crystal, case, theory, remark, thermochemical threshold Eth(0 K) [eV]
gas-phase negative ion formation via e⁻ + SbO2F → SbOF + O⁻, -, r2SCAN-D4//ωB97X-D3(BJ), not checked against measurements, 0.75
gas-phase dissociative ionization e⁻ + TiF4(NMe3) → TiF4 + NMe3⁺ + 2 e⁻, -, B2GP-PLYP-D3(BJ)//ωB97X-D3(BJ), not checked against measurements, 8.74
gas-phase dissociative ionization e⁻ + Ru(allyl)Br(CO)2 → RuBr(CO)2 + allyl⁺ + 2 e⁻, -, B2GP-PLYP-D3(BJ)//ωB97X-D3(BJ), not checked against measurements, 10.52
the gas-phase dissociative electron attachment e⁻ + MoOF2 → MoOF + F⁻, -, PBE0-D3(BJ)//ωB97X-D3(BJ), not checked against measurements, 2.22
gas-phase electron-impact dissociative ionization e + RuCl(CO)4 → RuCl(CO)3⁺ + CO + 2e, -, r2SCAN-D4//ωB97X-D3(BJ), not checked against measurements, 9.24
gas-phase dissociative ionization e⁻ + CuCl(SMe2) → Cu(SMe2) + Cl⁺ + 2 e⁻, -, r2SCAN-D4//ωB97X-D3(BJ), not checked against measurements, 18.06
the gas-phase dissociative electron attachment e⁻ + InMe(vinyl) → InMe⁻ + C2H3, -, ωB97M-V//ωB97X-D3(BJ), not checked against measurements, 1.35
"dissociative attachment of a free electron to MoOF3 (gas phase, products MoF3⁻ and O)", -, ωB97M-V//ωB97X-D3(BJ), not checked against measurements; a ground state's spin is unsure, 4.61
electron ionization of gaseous SiH2(PH3) with neutral loss of SiH2 to leave PH3⁺ and 2 free electrons, -, ωB97M-V//ωB97X-D3(BJ), not checked against measurements, 10.77
electron-impact cracking of IrO2H2 gas to Ir(O)H2⁺ + O + 2e⁻, -, B2GP-PLYP-D3(BJ)//ωB97X-D3(BJ), not checked against measurements, 14.16
gas-phase ion-pair formation e⁻ + BH2(OMe) → BH(OMe)⁺ + H⁻ + e⁻, -, B2GP-PLYP-D3(BJ)//ωB97X-D3(BJ), not checked against measurements, 10.12
gas-phase dissociative ionization e⁻ + tBuCOOH → (CH3)2CC(O)OH + CH3⁺ + 2 e⁻, parent molecule: pivalic acid, B2GP-PLYP-D3(BJ)//ωB97X-D3(BJ), this method's mean absolute error is over its lab check's limit, 13.01
the gas-phase dissociative ionization e⁻ + C6HF5 → C6F5 + H⁺ + 2 e⁻, parent molecule: pentafluorobenzene, PBE0-D3(BJ)//ωB97X-D3(BJ), -, 18.56
the gas-phase dissociative electron attachment e⁻ + SnCl3(OEt) → SnCl2(OEt)⁻ + Cl, -, PBE0-D3(BJ)//ωB97X-D3(BJ), not checked against measurements, -0.17
"process e⁻ + MgBr(NH2) → MgBr⁻ + NH2 (DEA, gas phase)", -, B2GP-PLYP-D3(BJ)//ωB97X-D3(BJ), not checked against measurements, 1.91
electron-impact cracking of WF(NH2) gas to W(NH2)⁺ + F + 2e⁻, -, ωB97M-V//ωB97X-D3(BJ), not checked against measurements; a ground state's spin is unsure, 13.11
the gas-phase dissociative ionization e⁻ + C2HF3 → C2F3⁺ + H + 2 e⁻, parent molecule: trifluoroethylene, r2SCAN-D4//ωB97X-D3(BJ), a ground state's spin is unsure, 14.49
gas-phase negative ion formation via e⁻ + CH3CHF → CH3CF + H⁻, parent molecule: 1-fluoroethyl radical, CCSD(T)//ωB97X-D3(BJ), not checked against measurements, 2.99
gas-phase dissociative ionization e⁻ + ScCl2(SMe) → ScCl2 + SMe⁺ + 2 e⁻, -, r2SCAN-D4//ωB97X-D3(BJ), not checked against measurements, 12.84
fragmentation of a free SbI molecule into Sb⁺ + I⁻ by inelastic electron scattering, -, CCSD(T)//ωB97X-D3(BJ), not checked against measurements; an atom's spin-orbit lowering may be too small, 7.67
the gas-phase dissociative electron attachment e⁻ + RuCp(CO) → RuCp⁻ + CO, -, PBE0-D3(BJ)//ωB97X-D3(BJ), not checked against measurements; a ground state's spin is unsure, 1.96
gas-phase ion-pair formation e⁻ + BuPO3H2 → CH3CHCH2CH2P(O)(OH)2⁺ (rearranged) + H⁻ + e⁻, parent molecule: butylphosphonic acid, r2SCAN-D4//ωB97X-D3(BJ), not checked against measurements, 9.03
gas-phase dissociative ionization e⁻ + V(NEtMe)4 → V(NEtMe)3 + NEtMe⁺ (rearranged) + 2 e⁻, -, PBE0-D3(BJ)//ωB97X-D3(BJ), not checked against measurements, 8.06
"dissociative attachment of a free electron to Zn(SiCl3)Cl (gas phase, products Zn(SiCl3)⁻ and Cl)", -, r2SCAN-D4//ωB97X-D3(BJ), not checked against measurements, 2.23
gas-phase dissociative electron attachment e⁻ + CoCp(CO)(PH3) → Co(CO)(PH3)⁻ + Cp, -, PBE0-D3(BJ)//ωB97X-D3(BJ), not checked against measurements; the double hybrid and the other functionals disagree; a ground state's spin is unsure; a structure keeps a stray imaginary mode, 3.04
gas-phase ion-pair dissociation e⁻ + WCl6 → WCl5⁺ + Cl⁻ + e⁻, -, PBE0-D3(BJ)//ωB97X-D3(BJ), not checked against measurements, 7.20
gas-phase dissociative ionization e⁻ + SiMe2(OMe) → SiMe(OMe) + CH3⁺ + 2 e⁻, -, ωB97M-V//ωB97X-D3(BJ), not checked against measurements, 11.81
gas-phase dissociative ionization e⁻ + GaCl2(NEt2) → GaCl2 + NEt2⁺ (rearranged) + 2 e⁻, -, ωB97M-V//ωB97X-D3(BJ), not checked against measurements, 8.20
gas-phase dissociative ionization e⁻ + butyrolactone → C4H5O2 (SMILES O=C1[CH]CCO1) + H⁺ + 2 e⁻, parent molecule: γ-butyrolactone, B2GP-PLYP-D3(BJ)//ωB97X-D3(BJ), this method's mean absolute error is over its lab check's limit, 17.53
gas-phase dissociative electron attachment e⁻ + dmae → (CH3)2NCH2CH2 + O⁻, parent molecule: 2-dimethylaminoethoxyl radical, CCSD(T)//ωB97X-D3(BJ), not checked against measurements, 2.51
the gas-phase dissociative ionization e⁻ + CH2FCHF → C2H3F⁺ + F + 2 e⁻, "parent molecule: 1,2-difluoroethyl radical", CCSD(T)//ωB97X-D3(BJ), not checked against measurements, 12.18
the gas-phase dissociative electron attachment e⁻ + Se(tBu)Cl → Se(tBu) + Cl⁻, -, ωB97M-V//ωB97X-D3(BJ), not checked against measurements, -0.84